Calculated properties

At the harmonic transition-state theory on optB88-vdW//rev-vdW-DF2 level, the decomposition of surface-bound CH2C(CH)OH to surface-bound CH2C(CH)O and hydrogen adatom on Ru(0001) (remark: the same calculation in rev-vdW-DF2 missed its lab check on barriers) shows a log10 of the forward rate constant in s⁻¹ (200 °C) of 7.3, a log10 of the forward rate constant in s⁻¹ (300 °C) of 8.2, a log10 of the forward rate constant in s⁻¹ (400 °C) of 8.9 and a log10 of the backward rate constant in s⁻¹ (300 °C, per site at unit coverages) of 5.1.

According to harmonic transition-state theory on r2SCAN+rVV10//rev-vdW-DF2, the surface reaction AlI3_ads → AlI2_ads + I_ads on CoAl(110), Al/Co termination (remark: the same calculation in rev-vdW-DF2 missed its lab check on barriers; an adsorbate has partly split; it probably has a faster way to split; the slab's lower magnetic state isn't used) has a log10 of the forward rate constant in s⁻¹ (200 °C) of 10.4, a log10 of the forward rate constant in s⁻¹ (300 °C) of 10.7 and a log10 of the forward rate constant in s⁻¹ (400 °C) of 11.0.

At the harmonic transition-state theory on RPBE//rev-vdW-DF2 level, the reaction Al(CH3CH(CH2)CH3)3F* → Al(CH3CH(CH2)CH3)3* + F* on Al/Ir-terminated IrAl(110) (remark: a bond is so stretched that an adsorbate may be little more than its pieces; the barrier may be far too high, as the path may not begin at the reactant's lowest pose) shows a log10 of the forward rate constant in s⁻¹ (200 °C) of -2.0, a log10 of the forward rate constant in s⁻¹ (300 °C) of 0.5 and a log10 of the forward rate constant in s⁻¹ (400 °C) of 2.4.

According to harmonic transition-state theory on rev-vdW-DF2, the surface reaction CH3CH(CH3)NCHCHNC(CH3)CH3_ads → CH3CH(CH3)NCHCHNC(CH2)CH3_ads + H_ads on NiAl(110), Al/Ni termination (remark: this method missed its lab check on barriers) has a log10 of the forward rate constant in s⁻¹ (200 °C) of 5.1, a log10 of the forward rate constant in s⁻¹ (300 °C) of 6.4, a log10 of the forward rate constant in s⁻¹ (400 °C) of 7.4 and a log10 of the backward rate constant in s⁻¹ (300 °C, per site at unit coverages) of 7.6.

At the harmonic transition-state theory on rev-vdW-DF2 level, the reaction CH2OH* → CH2* + OH* on N/Ti-terminated TiN(100) (remark: this method missed its lab check on barriers) shows a log10 of the forward rate constant in s⁻¹ (200 °C) of 5.9, a log10 of the forward rate constant in s⁻¹ (300 °C) of 7.3, a log10 of the forward rate constant in s⁻¹ (400 °C) of 8.2 and a log10 of the backward rate constant in s⁻¹ (300 °C, per site at unit coverages) of 3.8.

According to harmonic transition-state theory on optB88-vdW//rev-vdW-DF2, CH3CN(ads) → CH2CN(ads) + H(ads) on Si-terminated CoSi2(111) (remark: the same calculation in rev-vdW-DF2 missed its lab check on barriers) has a log10 of the forward rate constant in s⁻¹ (200 °C) of -1.2, a log10 of the forward rate constant in s⁻¹ (300 °C) of 1.2, a log10 of the forward rate constant in s⁻¹ (400 °C) of 3.0, a log10 of the backward rate constant in s⁻¹ (300 °C, per site at unit coverages) of 5.8 and a log10 of the reaction probability per collision from the gas (300 °C) of -6.1.

At the harmonic transition-state theory on RPBE//rev-vdW-DF2 level, the reaction Ni(CH2CHCH2)(Cp)* → Ni(CH2CHCH)(Cp)* + H* on Si-terminated NiSi2(111) shows a log10 of the forward rate constant in s⁻¹ (200 °C) of -0.7, a log10 of the forward rate constant in s⁻¹ (300 °C) of 1.7, a log10 of the forward rate constant in s⁻¹ (400 °C) of 3.4, a log10 of the backward rate constant in s⁻¹ (300 °C, per site at unit coverages) of -0.3 and a log10 of the reaction probability per collision from the gas (300 °C) of -13.1.

At the harmonic transition-state theory on RPBE//rev-vdW-DF2 level, the reaction Rh(MeCp)(chd)* → Rh(chd)* + (MeCp)* on Rh(211) (chd: 1,3-cyclohexadiene) (remark: no saddle, as the path falls straight to the products) shows a log10 of the forward rate constant in s⁻¹ (200 °C) of 13.0, a log10 of the forward rate constant in s⁻¹ (300 °C) of 13.1, a log10 of the forward rate constant in s⁻¹ (400 °C) of 13.1, a log10 of the backward rate constant in s⁻¹ (300 °C, per site at unit coverages) of -7.6 and a log10 of the reaction probability per collision from the gas (300 °C) of -4.9.

At the harmonic transition-state theory on optB88-vdW//rev-vdW-DF2 level, scission of surface-bound CH3NH2 into surface-bound CH3 and NH2 on the Ni/Si termination of NiSi(111) (remark: the same calculation in rev-vdW-DF2 missed its lab check on barriers) shows a log10 of the forward rate constant in s⁻¹ (200 °C) of -1.0, a log10 of the forward rate constant in s⁻¹ (300 °C) of 1.9, a log10 of the forward rate constant in s⁻¹ (400 °C) of 3.9, a log10 of the backward rate constant in s⁻¹ (300 °C, per site at unit coverages) of -10.6 and a log10 of the reaction probability per collision from the gas (300 °C) of -2.9.

According to harmonic transition-state theory on RPBE//rev-vdW-DF2, the reaction Ir(CH3C(O)CHC(CH2)O)* → Ir* + CH3C(O)CHC(CH2)O* on Si-terminated IrSi(011) (axes b < a < c) (remark: the surface itself rearranges; the barrier may be too low, as DFT didn't follow the whole path; DFT didn't follow the whole path) has a log10 of the forward rate constant in s⁻¹ (200 °C) of 3.9, a log10 of the forward rate constant in s⁻¹ (300 °C) of 5.5, a log10 of the forward rate constant in s⁻¹ (400 °C) of 6.6 and a log10 of the backward rate constant in s⁻¹ (300 °C, per site at unit coverages) of 8.4.

At the harmonic transition-state theory on optB88-vdW//rev-vdW-DF2 level, MoI4* + SiI3* -> MoI3* + SiI4* on Si-terminated Mo3Si (110) (remark: the same calculation in rev-vdW-DF2 missed its lab check on barriers; close to its periodic image, so may depend on the cell's size) shows a log10 of the forward rate constant in s⁻¹ (200 °C, per site at unit coverages) of 3.6, a log10 of the forward rate constant in s⁻¹ (300 °C, per site at unit coverages) of 5.2, a log10 of the forward rate constant in s⁻¹ (400 °C, per site at unit coverages) of 6.3 and a log10 of the backward rate constant in s⁻¹ (300 °C, per site at unit coverages) of 2.8.

According to harmonic transition-state theory on optB88-vdW//rev-vdW-DF2, the decomposition of surface-bound CH3CHC to surface-bound CH2CHC and hydrogen adatom on Ni(111) (remark: the same calculation in rev-vdW-DF2 missed its lab check on barriers) has a log10 of the forward rate constant in s⁻¹ (200 °C) of 4.5, a log10 of the forward rate constant in s⁻¹ (300 °C) of 5.9, a log10 of the forward rate constant in s⁻¹ (400 °C) of 6.9 and a log10 of the backward rate constant in s⁻¹ (300 °C, per site at unit coverages) of 7.3.